First-principles data

Task: estimate the DFT (r2SCAN) result for an O atom (bonded to 1 In and 3 Zn; 3.07 Å from the defect) at an O vacancy holding one H (charge +1; as H on metal; the missing O was bonded to 1 In and 3 Zn; nearest metals Zn at 1.7 Å, In at 2.1 Å, Zn at 2.2 Å, Zn at 2.5 Å and Zn at 3.1 Å) in amorphous In-Zn oxide (In:Zn = 1:3) (remark: not checked against measurements; a learned potential made the glass; without the cell's charged background, about 0.2 eV higher per unit of positive charge; with the core hole its sign may differ).
Answer: initial-state O 1s binding energy relative to the average for oxygen in the defect-free film 0.14 eV and initial-state ΔBE(O 1s) vs. the same atom without the defect 0.09 eV